Simulation summary

When an In atom (bonded to 5 O at 2.04 to 2.19 Å) in InGaZnO4 in the amorphous phase (pristine, quenched model 1) is calculated with LAK on r²SCAN geometries (remark: such values missed their lab check, which had only other elements; a learned potential made the glass), the ¹¹⁵In NMR quadrupolar coupling parameter C_Q is 319 MHz.
We ran r2SCAN meta-GGA on an In atom (bonded to 6 O; to 5 O without the defect; 2.59 Å from the defect) at interstitial H (charge -1; as a hydroxyl; nearest metals Ga at 2.5 Å, In at 2.6 Å, In at 2.9 Å, Ga at 3.0 Å and In at 3.1 Å) in amorphous In-Ga oxide (In:Ga = 3:1) (remark: such values missed their lab check, which had only other elements; a learned potential made the glass; metals trap two of the electrons, and in HSE06 such forms are almost never as stable as charge +1; the sign means little, as η is near 1) and found that its ¹¹⁵In NMR quadrupolar coupling parameter C_Q is 114 MHz and its quadrupole asymmetry parameter η is 0.90.
We ran r2SCAN meta-GGA on an In atom (bonded to 5 O; to 6 O without the defect; 3.33 Å from the defect) at an O vacancy holding one H (charge +1; as H on metal; the missing O was bonded to 3 In and 1 Ga; nearest metals In at 2.0 Å, Ga at 2.0 Å, In at 2.7 Å, In at 3.3 Å and Ga at 3.6 Å) in amorphous multicomponent oxide with In, Ga and Zn cations in a mole ratio of 2:1:1 (remark: such values missed their lab check, which had only other elements; a learned potential made the glass) and found that its ¹¹⁵In NMR quadrupolar coupling parameter C_Q is -313 MHz and its quadrupole asymmetry parameter η is 0.58.
We ran HSE06 on r²SCAN geometries on an In atom (bonded to 5 O at 2.07 to 2.18 Å) (the lower in coupling of 2 such) in amorphous multicomponent oxide with In, Ga and Zn cations in a mole ratio of 3:1:2 (pristine, quenched model 5) (remark: such values missed their lab check, which had only other elements; a learned potential made the glass) and found that its ¹¹⁵In NMR quadrupolar coupling parameter C_Q is 160 MHz.
When an In atom (bonded to 6 O; 2.73 Å from the defect) at interstitial H (charge -1; as a hydroxyl; nearest metals Zn at 2.3 Å, Zn at 2.4 Å, Zn at 2.5 Å, In at 2.5 Å and Zn at 2.7 Å) in amorphous multicomponent oxide with In, Ga and Zn cations in a mole ratio of 2:1:3 is calculated with r2SCAN meta-GGA (remark: such values missed their lab check, which had only other elements; a learned potential made the glass; it may ionize in a larger cell; metals trap two of the electrons, and in HSE06 such forms are almost never as stable as charge +1; includes a lasting rearrangement of the glass), the ¹¹⁵In NMR quadrupolar coupling parameter C_Q is -126 MHz and the quadrupole asymmetry parameter η is 0.72.
We ran LAK on r²SCAN geometries on an In atom (bonded to 6 O; 3.88 Å from the defect) at interstitial H (charge +1; as a hydroxyl; nearest metals In at 2.3 Å, Ga at 2.6 Å, In at 2.6 Å, In at 2.7 Å and Ga at 2.9 Å) in amorphous multicomponent oxide with In, Ga and Zn cations in a mole ratio of 2:2:1 (remark: such values missed their lab check, which had only other elements; a learned potential made the glass) and found that its ¹¹⁵In NMR quadrupolar coupling parameter C_Q is -148 MHz.
When an In atom (bonded to 6 O; 2.65 Å from the defect) at interstitial H (charge -1; as a hydroxyl; nearest metals In at 2.6 Å, In at 2.7 Å, In at 2.7 Å, In at 3.2 Å and In at 3.2 Å) in amorphous In2O3 is calculated with HSE06 on r²SCAN geometries (remark: such values missed their lab check, which had only other elements; a learned potential made the glass; it may ionize in a larger cell; metals trap two of the electrons, and in HSE06 such forms are almost never as stable as charge +1; includes a lasting rearrangement of the glass), the ¹¹⁵In NMR quadrupolar coupling parameter C_Q is -228 MHz.
We ran r2SCAN meta-GGA on an In atom (bonded to 6 O; 3.72 Å from the defect) at interstitial H (charge +1; as a hydroxyl; nearest metals In at 2.6 Å, In at 2.6 Å, Ga at 2.7 Å, In at 3.1 Å and Zn at 3.2 Å) in amorphous multicomponent oxide with In, Ga and Zn cations in a mole ratio of 10:1:1 (remark: such values missed their lab check, which had only other elements; a learned potential made the glass) and found that its ¹¹⁵In NMR quadrupolar coupling parameter C_Q is -129 MHz and its quadrupole asymmetry parameter η is 0.44.
We ran r2SCAN meta-GGA on an In atom (bonded to 6 O; 3.36 Å from the defect) at interstitial H (charge -1; as a hydroxyl; nearest metals Zn at 2.3 Å, In at 2.5 Å, Ga at 2.6 Å, In at 2.8 Å and In at 3.4 Å) in amorphous In-Ga-Zn oxide (In:Ga:Zn = 3:2:1) (remark: such values missed their lab check, which had only other elements; a learned potential made the glass; it may ionize in a larger cell; metals trap two of the electrons, and in HSE06 such forms are almost never as stable as charge +1) and found that its ¹¹⁵In NMR quadrupolar coupling parameter C_Q is 67 MHz and its quadrupole asymmetry parameter η is 0.65.
We ran r2SCAN meta-GGA on an In atom (bonded to 6 O; 2.61 Å from the defect) at interstitial H (charge -1; as a hydroxyl; nearest metals In at 2.4 Å, In at 2.5 Å, In at 2.6 Å, Ga at 2.8 Å and In at 3.1 Å) in amorphous In-Ga-O with In:Ga = 2:1 (remark: such values missed their lab check, which had only other elements; a learned potential made the glass; the structure isn't a minimum in HSE06; it may ionize in a larger cell; metals trap two of the electrons, and in HSE06 such forms are almost never as stable as charge +1) and found that its ¹¹⁵In NMR quadrupolar coupling parameter C_Q is 235 MHz and its quadrupole asymmetry parameter η is 0.58.
We ran r2SCAN meta-GGA on an In atom (with a share of the trapped electrons; neighbours O at 2.19, 2.25, 2.25, 2.28 and 2.31 Å; nearest metal Ga at 2.76 Å; 1.67 Å from the defect) at an O vacancy (charge 0; the missing O was bonded to 1 In, 2 Ga and 1 Zn; nearest metals Ga at 1.6 Å, In at 1.7 Å, Ga at 2.5 Å, Zn at 2.6 Å and In at 3.8 Å) in amorphous multicomponent oxide with In, Ga and Zn cations in a mole ratio of 1:2:1 (remark: such values missed their lab check, which had only other elements; a learned potential made the glass) and found that its ¹¹⁵In NMR quadrupolar coupling parameter C_Q is -147 MHz and its quadrupole asymmetry parameter η is 0.34.
We ran r2SCAN meta-GGA on an In atom (bonded to 6 O; 3.71 Å from the defect) at an O vacancy holding two H (charge +2; as one H on metal and a hydroxyl; the missing O was bonded to 4 In; nearest metals In at 2.1 Å, In at 2.3 Å, In at 2.6 Å, In at 2.6 Å and In at 3.3 Å) in amorphous multicomponent oxide with In, Ga and Zn cations in a mole ratio of 4:2:3 (remark: such values missed their lab check, which had only other elements; a learned potential made the glass) and found that its ¹¹⁵In NMR quadrupolar coupling parameter C_Q is -260 MHz and its quadrupole asymmetry parameter η is 0.81.
We ran HSE06 on r²SCAN geometries on an In atom (bonded to 5 O; 3.90 Å from the defect) at an O vacancy holding one H (charge -1; as H on metal; the missing O was bonded to 2 In, 1 Ga and 1 Zn; nearest metals Zn at 1.8 Å, In at 1.8 Å, Zn at 2.5 Å, In at 2.7 Å and In at 3.5 Å) in amorphous multicomponent oxide with In, Ga and Zn cations in a mole ratio of 4:1:1 (remark: such values missed their lab check, which had only other elements; a learned potential made the glass; it may ionize in a larger cell; metals trap two of the electrons, and in HSE06 such forms are almost never as stable as charge +1) and found that its ¹¹⁵In NMR quadrupolar coupling parameter C_Q is -235 MHz.
When an In atom (bonded to 6 O at 2.11 to 2.47 Å) in amorphous multicomponent oxide with In, Ga and Zn cations in a mole ratio of 3:1:1 (pristine, quenched model 3) is calculated with r2SCAN meta-GGA (remark: such values missed their lab check, which had only other elements; a learned potential made the glass), the ¹¹⁵In NMR quadrupolar coupling parameter C_Q is 323 MHz and the quadrupole asymmetry parameter η is 0.41.
When an In atom (bonded to 5 O at 2.04 to 2.61 Å) in amorphous multicomponent oxide with In, Ga and Zn cations in a mole ratio of 1:3:2 (pristine, quenched model 1) is calculated with r2SCAN meta-GGA (remark: such values missed their lab check, which had only other elements; a learned potential made the glass), the ¹¹⁵In NMR quadrupolar coupling parameter C_Q is 265 MHz and the quadrupole asymmetry parameter η is 0.86.
When an In atom (bonded to 5 O; 2.95 Å from the defect) at interstitial H (charge -1; as a hydroxyl; nearest metals Ga at 2.4 Å, Ga at 2.4 Å, Ga at 2.5 Å, In at 2.7 Å and In at 2.9 Å) in amorphous In-Ga-Zn oxide (In:Ga:Zn = 1:4:1) is calculated with HSE06 on r²SCAN geometries (remark: such values missed their lab check, which had only other elements; a learned potential made the glass; metals trap two of the electrons, and in HSE06 such forms are almost never as stable as charge +1; includes a lasting rearrangement of the glass), the ¹¹⁵In NMR quadrupolar coupling parameter C_Q is 171 MHz.